DFT results

PdCu4 [P42/m] (r2SCAN structure) was studied in r²SCAN + Boltzmann transport with a constant mean free path (remark: this method missed its lab check; the bands' parts of the mean Hall coefficient nearly cancel, so unequal scattering could change even its sign), where its Hall carrier concentration nH at 295 K (from the magnitude of the mean RH) equals 26.8 ×10²² cm⁻³ and its Hall mobility per nanometre of carrier mean free path (T = 295 K) equals 0.236 cm²/(V s).
Within HSE06 + Boltzmann transport with a constant mean free path, La7Ir3 [P63mc] (r2SCAN structure) (remark: the same calculation in r2SCAN missed its lab check) is found to have a Hall carrier concentration nH at 295 K (from the magnitude of the mean RH) of 0.796 ×10²² cm⁻³ and a Hall mobility per nanometre of carrier mean free path (T = 295 K) of 2.69 cm²/(V s).
ScGe2 [Cmcm] (r2SCAN structure, axes c < a < b) was studied in PBEsol + Boltzmann transport with a constant mean free path (remark: the same calculation in r2SCAN missed its lab check; so anisotropic that a polycrystal's value can lie far from the mean), where its Hall carrier concentration nH at 295 K (from the magnitude of the mean RH) equals 3.30 ×10²² cm⁻³ and its Hall mobility per nanometre of carrier mean free path (T = 295 K) equals 1.49 cm²/(V s).
Within HSE06 + Boltzmann transport with a constant mean free path, Pd5TlSe [P4/mmm] (r2SCAN structure) (remark: the same calculation in r2SCAN missed its lab check) is found to have a Hall carrier concentration nH at 295 K (from the magnitude of the mean RH) of 1.25 ×10²² cm⁻³ and a Hall mobility per nanometre of carrier mean free path (T = 295 K) of 2.38 cm²/(V s).
LaNi2Ge2 [I4/mmm] (r2SCAN structure) was studied in LAK + Boltzmann transport with a constant mean free path (remark: the same calculation in r2SCAN missed its lab check), where its Hall carrier concentration nH at 295 K (from the magnitude of the mean RH) equals 4.42 ×10²² cm⁻³ and its Hall mobility per nanometre of carrier mean free path (T = 295 K) equals 1.25 cm²/(V s).
NiAs-type PtBi (r2SCAN structure) was studied in r²SCAN + Boltzmann transport with a constant mean free path (remark: this method missed its lab check), where its Hall carrier concentration nH at 295 K (from the magnitude of the mean RH) equals 4.83 ×10²² cm⁻³ and its Hall mobility per nanometre of carrier mean free path (T = 295 K) equals 1.30 cm²/(V s).
Within PBEsol + Boltzmann transport with a constant mean free path, BaZn5 [Cmcm] (r2SCAN structure, axes c < b < a) (remark: the same calculation in r2SCAN missed its lab check) is found to have a Hall carrier concentration nH at 295 K (from the magnitude of the mean RH) of 1.22 ×10²² cm⁻³ and a Hall mobility per nanometre of carrier mean free path (T = 295 K) of 2.68 cm²/(V s).
Within r²SCAN + Boltzmann transport with a constant mean free path, BaPtGe3 [I4mm] (r2SCAN structure) (remark: this method missed its lab check; the bands' parts of the mean Hall coefficient nearly cancel, so unequal scattering could change even its sign) is found to have a Hall carrier concentration nH at 295 K (from the magnitude of the mean RH) of 4.78 ×10²² cm⁻³ and a Hall mobility per nanometre of carrier mean free path (T = 295 K) of 0.723 cm²/(V s).
Within r²SCAN + Boltzmann transport with a constant mean free path, Ti2Cu [I4/mmm] (r2SCAN structure) (remark: this method missed its lab check) is found to have a Hall carrier concentration nH at 295 K (from the magnitude of the mean RH) of 1.52 ×10²² cm⁻³ and a Hall mobility per nanometre of carrier mean free path (T = 295 K) of 2.42 cm²/(V s).
Within r²SCAN + SOC + Boltzmann transport with a constant mean free path, LaAuAl [Pnma] (r2SCAN structure, axes b < c < a) (remark: the same calculation in r2SCAN missed its lab check) is found to have a Hall carrier concentration nH at 295 K (from the magnitude of the mean RH) of 3.51 ×10²² cm⁻³ and a Hall mobility per nanometre of carrier mean free path (T = 295 K) of 0.848 cm²/(V s).
Within HSE06 + Boltzmann transport with a constant mean free path, Nb4N5 [I4/m] (r2SCAN structure) (remark: the same calculation in r2SCAN missed its lab check; so anisotropic that a polycrystal's value can lie far from the mean) is found to have a Hall carrier concentration nH at 295 K (from the magnitude of the mean RH) of 0.928 ×10²² cm⁻³.
Within r²SCAN + SOC + Boltzmann transport with a constant mean free path, LuAuIn [P-62m] (r2SCAN structure) (remark: the same calculation in r2SCAN missed its lab check; so anisotropic that a polycrystal's value can lie far from the mean) is found to have a Hall carrier concentration nH at 295 K (from the magnitude of the mean RH) of 0.295 ×10²² cm⁻³.
Within HSE06 + Boltzmann transport with a constant mean free path, LiHg3 [P63/mmc] (r2SCAN structure) (remark: the same calculation in r2SCAN missed its lab check) is found to have a Hall carrier concentration nH at 295 K (from the magnitude of the mean RH) of 10.3 ×10²² cm⁻³ and a Hall mobility per nanometre of carrier mean free path (T = 295 K) of 0.483 cm²/(V s).
Sc4Rh7Ge6 [Im-3m] (r2SCAN structure) was studied in PBEsol + Boltzmann transport with a constant mean free path (remark: the same calculation in r2SCAN missed its lab check), where its Hall carrier concentration nH at 295 K (from the magnitude of the mean RH) equals 1.23 ×10²² cm⁻³ and its Hall mobility per nanometre of carrier mean free path (T = 295 K) equals 2.53 cm²/(V s).
rock-salt TaC (r2SCAN structure) was studied in r²SCAN + SOC + Boltzmann transport with a constant mean free path (remark: the same calculation in r2SCAN missed its lab check), where its Hall carrier concentration nH at 295 K (from the magnitude of the mean RH) equals 6.46 ×10²² cm⁻³ and its Hall mobility per nanometre of carrier mean free path (T = 295 K) equals 1.38 cm²/(V s).
LaPt5 [P6/mmm] (r2SCAN structure) was studied in r²SCAN + Boltzmann transport with a constant mean free path (remark: this method missed its lab check; the bands' parts of the mean Hall coefficient nearly cancel, so unequal scattering could change even its sign; so anisotropic that a polycrystal's value can lie far from the mean), where its Hall carrier concentration nH at 295 K (from the magnitude of the mean RH) equals 6.40 ×10²² cm⁻³ and its Hall mobility per nanometre of carrier mean free path (T = 295 K) equals 0.906 cm²/(V s).